First-principles data

Calculations on ordered Ta0.8Nb0.2N (space group P-6m2, #187) with GGA-PBEsol yield a DOS within ~0.4 eV of E_F of 0.070 states/eV per atom.